Calculated properties

cleavage of SiH₄* into SiH₃* + H* on a NbSi₂(101̄2) slab terminated by Si and pre-covered by 7.8 CH₃ per nm², slab cell with a surface area of 1.53 nm² by optB88-vdW//rev-vdW-DF2 (remark: not checked against measurements; the surface itself rearranges; the layer rearranges into a higher form than its reference, and a lower one may exist; may include a further rebuilding of the surface) -> reaction energy (each species adsorbed separately) -0.68 eV
clean (110) surface of InAs, etch step (*AsF)(*F)2InF → the surface without it + InF3(g) (InF3 leaving; once the site has reacted with 3 F2), 1.57 nm² slab cell by HSE06-D3(BJ)//r2SCAN+rVV10 (remark: not checked against measurements; it's only for a move to another site) -> reaction energy (to the adsorbed products, before desorption) 0.00 eV
vitreous Zn₂SiO₄, reaction Zn-O + HCl → Zn-Cl + H-O of one molecule with one Zn-O bond, for a single typical 2 Å bond, target Zn 5-fold coordinated by O, leaving O 4-fold by Zn at 87°, 119° and 126° to the bond by r2SCAN on r2SCAN+rVV10 geometries (remark: the same calculation in r2SCAN+rVV10 missed its lab check on reaction energies; a learned potential made the glass; other bonds change too; the search is unsure in glasses with a metal; the molecule falls apart with no barrier; includes a lasting rearrangement of the glass) -> reaction energy (from the free gas and the empty glass, negative if favourable) 0.70 eV
GaN(0001̄) with co-adsorbed H on surrounding sites, reaction C2H5* + H* → C2H6(g) (recombinative desorption) at two neighbouring top atoms (N-C2H5 and N-H), 0.75 ML H coverage, 1.05 nm² surface cell by HSE06-D3(BJ)//r2SCAN+rVV10 (remark: not checked against measurements; its electronic state is in doubt) -> reaction energy (to the adsorbed products, before desorption) 3.87 eV, desorption energy of the gaseous product 0.33 eV
dissociation of adsorbed Al(N(CH₃)₂)Cl into adsorbed Al(N(CH₃)₂) and adsorbed Cl on the Al-terminated NiAl(100) surface by optB88-vdW//rev-vdW-DF2 (remark: this method puts whole depositions too far uphill) -> reaction energy (each species adsorbed separately) 0.01 eV
the reaction Co(CO)2(NO)* → Co(CO)2* + NO* on Co(0001) by RPBE//rev-vdW-DF2 (remark: this method puts whole depositions too far uphill; a ligand is bound by another atom than usual) -> reaction energy (each species adsorbed separately) -0.38 eV
AlH(CH₃)* → Al(CH₃)* + H* on Al/Ru-terminated RuAl(110) by RPBE//rev-vdW-DF2 (remark: this method puts whole depositions too far uphill) -> reaction energy (each species adsorbed separately) 0.11 eV
bare GaSb(110), etch step (*F)(*SbH)GaF2 → the surface without it + GaF3(g) (GaF3 leaving; once the site has reacted with 3 HF), 1.58 nm² cell by r2SCAN+rVV10 (remark: not checked against measurements) -> reaction energy (to the separated products) 1.73 eV
phosphorus-doped oxide (PSG) with 1 P per 8 Si (Si₃₂P₄O₇₄ cell), reaction Si-O + CH3OH → Si-OCH3 + H-O of one molecule with one Si-O bond, site selected as typical, Si–O distance 1.62 Å, first shell of 4 O for the attacked Si and 2 Si for the leaving O, Si–O–Si = 131° by PBE0-D3(BJ) on r2SCAN+rVV10 geometries (remark: the same calculation in r2SCAN+rVV10 missed its lab check on reaction energies; the glass is a bond-switching model) -> reaction energy (from the free gas and the empty glass, negative if favourable) 0.67 eV
β-Si3N4(0001) with 6.0 F and 6.0 NH per nm², etch step (*N)2SiF2 + H2O(g) → (*N)SiF2(OH) + *NH (H2O breaking the Si-N back bond; once the site has reacted with 1 HF; the site also has a dative bond to *NH2), 1.50 nm² cell by HSE06-D3(BJ)//r2SCAN+rVV10 with a CCSD(T) cluster correction (remark: not checked against measurements; other bonds change too) -> reaction energy (from the separated reactants to the product) -1.10 eV
the reaction CO* → C* + O* on Al/Cu-terminated θ-CuAl2(101) by r2SCAN+rVV10//rev-vdW-DF2 (remark: not checked against measurements; the surface itself rearranges) -> reaction energy (each species adsorbed separately) -1.65 eV
step in which adsorbed cyclo[CH₂CH₂CH₂CH₂CH₂] gives up H to the Al-terminated ZrAl₃(110) surface of the D0_23 phase, leaving cyclo[CH₂CH₂CH₂CH₂CH]* by r2SCAN+rVV10//rev-vdW-DF2 (remark: not checked against measurements) -> reaction energy (each species adsorbed separately) 0.20 eV
vitreous Ta₂O₅, reaction Ta-O + H2S → Ta-SH + H-O of one molecule with one Ta-O bond, site selected as typical, Ta–O distance 1.87 Å, first shell of 6 O for the attacked Ta and 2 Ta for the leaving O, Ta–O–Ta = 135° by PBE0-D3(BJ) on r2SCAN+rVV10 geometries (remark: the same calculation in r2SCAN+rVV10 missed its lab check on reaction energies; a learned potential made the glass; other bonds change too; the search is unsure in glasses with a metal; the molecule splits at another bond first; the attacked bond doesn't fully break) -> reaction energy (from the free gas and the empty glass, negative if favourable) 1.23 eV
formation of 2 NH₂* from N₂H₄* on Rh(211) at a precoverage of 2.8 CH₂CHCH₂ nm⁻², slab cell with a surface area of 1.07 nm² by rev-vdW-DF2 (remark: not checked against measurements) -> reaction energy (each species adsorbed separately) -1.62 eV
Ru(101̄0) whose terrace holds 1.1 F atoms per nm², etch step *Ru + *F → RuF(g) (the Ru is an adatom, and takes F from the terrace), 0.92 nm² slab cell by RPBE//r2SCAN+rVV10 (remark: not checked against measurements; its electronic state is in doubt; r2SCAN+rVV10's magnetism here may be an artefact; the open-shell product is less sure) -> reaction energy (to the separated products) 5.11 eV, desorption energy of the gaseous product 4.95 eV, desorption energy of the gaseous product (from its lowest adsorbed form found) 5.60 eV
(110) ZnF₂ with one additional ZnF₂ unit, ligand transfer F* + Sn(acac)2 → acac* + SnF(acac), which hands acac to the added Zn atom (originally bonded to 5 F), 1.65 nm² slab cell by ωB97M-V//r2SCAN+rVV10 (remark: not checked against measurements) -> reaction energy (from the separated reactants to the separated products) -1.12 eV, reaction energy (from the separated reactants to the adsorbed products, before desorption) -1.53 eV, desorption energy of the gaseous product 0.41 eV
Si(110) with one F bonded to every outermost Si atom, etch step (*Si)(*SiF)SiF2 + Br(g) → (*Si)SiBrF2 + *SiF• (Br• breaking the Si-Si chain bond; once the site has reacted with 1 F2), 1.25 nm² slab cell by HSE06-D3(BJ)//r2SCAN+rVV10 (remark: not checked against measurements; without the halogen atom's spin-orbit coupling) -> reaction energy (from the separated reactants to the product) -1.14 eV
clean anatase TiO₂(101), reaction Ti(NMe2)3* → Ti(NMe2)2* + NMe2* (further dissociation; following Ti(NMe2)4 → Ti(NMe2)3* + NMe2*; the grafted Ti is bonded to three O of the surface), A_cell = 1.16 nm² by RPBE//r2SCAN+rVV10 (remark: not checked against measurements) -> reaction energy 1.29 eV, reaction energy (to the product, at the best site found) 0.09 eV
CH₃OH* → CH₃O* + H* on Mo(321) precovered with 7.2 Cl/nm², slab cell with a surface area of 1.11 nm² by r2SCAN+rVV10//rev-vdW-DF2 (remark: not checked against measurements) -> reaction energy (each species adsorbed separately) -1.33 eV
elementary step SiBr(ads) + H(ads) → HBr(ads) + Si(ads) on W(110) by optB88-vdW//rev-vdW-DF2 (remark: not checked against measurements) -> reaction energy (each species adsorbed separately) 1.62 eV
transfer of an acetylacetonate ligand from Ir(acac)(CO)₂* to the Ir(100) surface, leaving Ir(CO)₂*, acac: acetylacetonate by optB88-vdW//rev-vdW-DF2 (remark: this method puts whole depositions too far uphill) -> reaction energy (each species adsorbed separately) -0.54 eV
SiH₂N(CH₃)₂* → N(CH₃)₂* + SiH₂* on Co/Si-terminated CoSi₂(110) by RPBE//rev-vdW-DF2 (remark: not checked against measurements) -> reaction energy (each species adsorbed separately) -0.20 eV
vitreous GeS₂, reaction S-S + HBr → S-Br + H-S of one molecule with one S-S bond, at one 2.06 Å bond picked for a low transition state, with the attacked S bonded to 1 S and 1 Ge, and the leaving S to 2 S at an angle of 107° to the bond by r2SCAN+rVV10 (remark: this method missed its lab check on reaction energies; a learned potential made the glass) -> reaction energy (from the free gas and the empty glass, negative if favourable) 0.71 eV
Ge(111), with one H on each top Ge atom, etch step (*Ge)GeF3 + HF(g) + HF(g) → *GeH + GeF4(g) + HF(g) (HF breaking the last Ge-Ge back bond, with a second HF as the proton's relay; once the site has reacted with 2 HF), 1.25 nm² cell by rev-vdW-DF2//r2SCAN+rVV10 (remark: not checked against measurements; may include the relief of strain in an etched pit; other bonds change too; the product probably lies well above its usual form) -> reaction energy (from the separated reactants to the separated products) 1.23 eV